gaseous Li(MeCp), name: (methylcyclopentadienyl)lithium; ωB97M-V//ωB97X-D3(BJ); change in cation energy upon geometry optimization from the neutral structure: -0.36 eV
InN (P63mc), Zr on In's site at the I2 stacking fault on (0001), charge +1; PBEsol on r²SCAN geometries (remark: not checked against measurements); dopant segregation energy at the site closest to the fault plane, taken from the side of the polar fault with the lower dopant energy, negative values meaning segregation is favored: 0.172 eV; minimum segregation energy over sites near the planar fault, for the side of the polar fault on which the defect has the lower energy, negative if bound to the fault: 0.009 eV
an adlayer of atomic N on Si-terminated IrSi(011) (axes b < a < c), 1.57 nm² cell; rev-vdW-DF2 (remark: not checked against measurements; the surface itself rearranges); average formation energy per adsorbate at a coverage of 7.6 nm⁻², relative to gas-phase N2: 0.61 eV
monoclinic (P21/c) ZrO2 with Al on 6.25% of the cation sites and compensating vacancies on 1.56% of the O sites, clamped to the polar phase's (001) plane at -3% biaxial strain, in its own lowest orientation, one quasi-random Zr30Al2O63 cell; DFT-PBEsol (remark: not checked against measurements); shortest edge length of the pseudo-cubic unit cell: 4.882 Å; median of the three pseudocubic lattice parameters: 5.083 Å; longest pseudocubic lattice constant: 5.411 Å